With BSE on r2SCAN, we obtain for orthorhombic Na2TlCl3 [Pmc21, no. 26] (element: Cl, site: Cl2) a Bethe-Salpeter exciton binding energy E_b of the first Cl 1s absorption peak of 0.5 eV and a chlorine K-edge XANES linear dichroic signal of 0.09 Mb.